Computed values

1. Ge4Se3S (P-1, triclinic), substitutional Bi on the Ge site (BiGe), an ordered alloy, on the 2i site with 1 S + 2 Se neighbours at a mean 2.53 Å: DD-RSH-CAM (remark: spin-orbit coupling matters here, and is left out; this method missed its lab check) (+/-) thermodynamic transition level above the valence band edge 1.15 eV, (+/-) thermodynamic transition level below the conduction band edge 0.26 eV
2. Nb-for-Te substitution in a freestanding 2H-phase MoTe2 monolayer: r²SCAN+rVV10+SOC (remark: such values missed their lab check) (+/0) thermodynamic transition level above the valence band edge 0.38 eV, (+/0) thermodynamic transition level below the conduction band edge 0.66 eV, ε(+1/0) − E_vac -4.57 eV, (0/-) thermodynamic transition level above the valence band edge 0.83 eV, (0/-) thermodynamic transition level below the conduction band edge 0.21 eV, ε(0/-1) − E_vac -4.12 eV
3. MgZnSe2 (P-4m2, tetragonal), interstitial Si atom (Si_{i}), an ordered alloy: HSE06 hybrid DFT (remark: a lower state may be missing; the guest may have taken a host atom's site; the host's gap may be too narrow; this method missed its lab check) (4+/2+) thermodynamic transition level above the valence band edge 0.80 eV, (4+/2+) thermodynamic transition level below the conduction band edge 2.14 eV
4. AlN, pair made of substitutional S on the N site and substitutional Ca on the Al site (SN–CaAl), in its lowest form at each charge: DD-r²SCAN (remark: not checked against measurements) (+/0) thermodynamic transition level above the valence band edge 1.31 eV, pressure dependence of the (+1/0) level above E_V, d(E_T − E_V)/dP 2 meV/GPa, pressure coefficient of the energy separation from the (+1/0) level up to the CBM 42 meV/GPa
5. monoclinic ZrO2 (P21/c), vanadium (V, which isn't a vacancy) on Zr's site, net spin 0 μB at charge +1 and 1 μB at charge 0: r2SCAN meta-GGA (remark: this method missed its lab check) (+/0) thermodynamic transition level above the valence band edge 1.52 eV, (+/0) thermodynamic transition level below the conduction band edge 2.63 eV
6. ScAl7N8 (Cm, monoclinic), substitutional Bi on the Sc site (BiSc), an ordered alloy: G₀W₀@r²SCAN + r²SCAN relaxation energies (remark: spin-orbit coupling matters here, and is left out; the host's gap may be too narrow; not converged with the cell's size; not checked against measurements) (2+/+) thermodynamic transition level above the valence band edge 2.40 eV, (+/0) thermodynamic transition level above the valence band edge 3.04 eV, (0/-) thermodynamic transition level above the valence band edge 5.22 eV
7. alpha-Al2O3 (R-3c, rhombohedral), pair made of an Al-site vacancy and substitutional Zn on the Al site (VAl–ZnAl), in its lowest form at each charge: DD-r²SCAN (remark: the pair may not be bound; its two charges lie on unlike sites or axes; not checked against measurements) (2-/3-) thermodynamic transition level above the valence band edge 3.04 eV, pressure dependence of the (-2/-3) level above E_V, d(E_T − E_V)/dP 12 meV/GPa, pressure coefficient of the energy separation from the (-2/-3) level up to the CBM 38 meV/GPa
8. one excess Ga atom in amorphous Si-rich silicon nitride (SiN) hydrogenated to 13 at.% H, mean over cells' lowest sites: r²SCAN+rVV10 on r²SCAN geometries (remark: not checked against measurements; the glass is a bond-switching model; charge or spin leaves the guest in some cells; a charge between them is left out, as it didn't stay on the guest; inside a band) (3+/+) thermodynamic transition level above the valence band edge -0.57 eV
9. monoclinic HfO2 (P21/c), Ti on Hf's site next to interstitial H, net spin 0 μB at charge -1 and 1 μB at charge -2, in a metastable form at charge -1: HSE06 hybrid DFT (remark: one charge is never the lowest (negative U); the pair isn't bound at some charges) (-/2-) thermodynamic transition level above the valence band edge 3.92 eV, (-/2-) thermodynamic transition level below the conduction band edge 1.80 eV
10. zircon (ZrSiO4), substitutional Mg on the Si site (MgSi): HSE06 hybrid DFT (remark: the host's gap may be too narrow) (2+/+) thermodynamic transition level above the valence band edge 1.08 eV, (2+/+) thermodynamic transition level below the conduction band edge 5.38 eV
11. wurtzite GaN (P63mc), Cd on Ga's site next to Mg on Ga's site, net spin 2 μB at charge 0 and 1 μB at charge -1: HISS (remark: this method missed its lab check) (0/-) thermodynamic transition level above the valence band edge 0.59 eV, (0/-) thermodynamic transition level below the conduction band edge 3.47 eV
12. Bi3SbTe6 (R-3m), interstitial Zn, an ordered alloy: r²SCAN+rVV10 with HSE06 band edges (remark: a lower state may be missing; spin-orbit coupling matters here, and is left out; this method missed its lab check) (2+/0) thermodynamic transition level above the valence band edge 0.49 eV, (2+/0) thermodynamic transition level below the conduction band edge 0.21 eV
13. quartz-type GeO2, substitutional Pb on the Ge site (PbGe): r²SCAN with HSE06 band edges + a polaron self-interaction correction (remark: spin-orbit coupling matters here, and is left out; the host's gap may be too narrow) (+/0) thermodynamic transition level above the valence band edge 1.14 eV, (+/0) thermodynamic transition level below the conduction band edge 4.34 eV
14. Si_Ge in free-standing puckered monolayer GeSe: dielectric-dependent range-separated hybrid r²SCAN (remark: the defect holds the carrier little better than the perfect sheet does; one charge is never the lowest in HSE06 (negative U); such values missed their lab check) (0/-) thermodynamic transition level above the valence band edge 2.46 eV, (0/-) thermodynamic transition level below the conduction band edge 0.20 eV, ε(0/-1) − E_vac -3.06 eV
15. C (Fd-3m, cubic), pair made of Sn at a substitutional site and B at a substitutional site (SnC–BC), in its lowest form at each charge: HSE06 hybrid DFT (remark: the pair may not be bound) (0/-) thermodynamic transition level above the valence band edge 2.47 eV, pressure dependence of the (0/-1) level above E_V, d(E_T − E_V)/dP 5 meV/GPa, pressure coefficient of the energy separation from the (0/-1) level up to the CBM 1 meV/GPa
16. Si2CN4 (Aea2), interstitial Ti: r²SCAN with HSE06 band edges (remark: a lower state may be missing; less sure for a partly filled d or f shell; a charge may not be stable; an unsure finite-size correction; the carriers may be the host's own; the host's gap may be too narrow) (2-/3-) thermodynamic transition level above the valence band edge 5.58 eV, (2-/3-) thermodynamic transition level below the conduction band edge 0.19 eV
17. rutile SnO2, substitutional Mn on the Sn site (MnSn), net spin 4 μB at charge +1 and 3 μB at charge 0: DD-r²SCAN (+/0) thermodynamic transition level above the valence band edge 0.93 eV, (+/0) thermodynamic transition level below the conduction band edge 3.06 eV
18. MgZnO2 (Pmc21, orthorhombic), substitutional Li on the Zn site (LiZn), an ordered alloy: HSE06 hybrid DFT (remark: a lower state may be missing; a charge may not be stable; the host's gap may be too narrow; not checked against measurements) (+/0) thermodynamic transition level above the valence band edge 0.49 eV, (+/0) thermodynamic transition level below the conduction band edge 3.38 eV, (0/-) thermodynamic transition level above the valence band edge 0.67 eV, (0/-) thermodynamic transition level below the conduction band edge 3.20 eV
19. orthorhombic Sb2Se3 (Pnma, orthorhombic), interstitial Zn atom (Zn_{i}): r²SCAN+rVV10 with HSE06 band edges (remark: a lower state may be missing) (2+/0) thermodynamic transition level above the valence band edge 0.86 eV, (2+/0) thermodynamic transition level below the conduction band edge 0.55 eV
20. Ge, Ir at a substitutional site (IrGe), in its lowest form at each charge: HSE06 hybrid DFT (remark: the spin is unsure) (0/-) thermodynamic transition level above the valence band edge 0.52 eV, pressure dependence of the (0/-1) level above E_V, d(E_T − E_V)/dP -1 meV/GPa, pressure coefficient of the energy separation from the (0/-1) level up to the CBM 52 meV/GPa
21. InAlP2 (P-4m2, tetragonal), substitutional Bi on the In site (BiIn): DD-RSH-CAM (remark: spin-orbit coupling matters here, and is left out) (2+/+) thermodynamic transition level above the valence band edge 0.57 eV, (2+/+) thermodynamic transition level below the conduction band edge 1.80 eV, (+/0) thermodynamic transition level above the valence band edge 1.07 eV, (+/0) thermodynamic transition level below the conduction band edge 1.30 eV
22. beta-Si3N4 (P63/m), Cd on Si's site: HSE06 hybrid DFT (remark: the host's gap may be too narrow) (0/-) thermodynamic transition level above the valence band edge 0.70 eV, (0/-) thermodynamic transition level below the conduction band edge 5.07 eV
23. Al2SbAs (P-4m2, tetragonal), interstitial Mo atom (Mo_{i}), an ordered alloy: r²SCAN+rVV10 with HSE06 band edges (remark: a lower state may be missing; spin-orbit coupling matters here, and is left out; less sure for a partly filled d or f shell) (+/0) thermodynamic transition level above the valence band edge 0.84 eV, (+/0) thermodynamic transition level below the conduction band edge 0.49 eV
24. h-BN (P63/mmc, hexagonal), interstitial H atom (H_{i}), net spin 1 μB at charge 0 and 0 μB at charge -1: DD-r²SCAN (remark: one charge is never the lowest (negative U)) (0/-) thermodynamic transition level above the valence band edge 3.09 eV, (0/-) thermodynamic transition level below the conduction band edge 3.65 eV